Calculated properties

Calculations on As diffusion via Si¹⁺–Si¹⁺–O at the Si(110)/SiO₂ interface (model A, entry 29, d(Si–Si) = 2.38 Å, ∠Si–O–Si = 143°) at strain ε = -1.2% with r2SCAN (VASP, relaxed, arrangements: 3) yield an energy change in the hop of 0.800 eV.